{"formula": "the (33-65) twin boundary in WC-type TaN", "xc": "r2SCAN", "remark": "not checked against measurements; a lower structure may exist", "work of separation to the crystal's plain, relaxed faces [J/m²]": 3.51}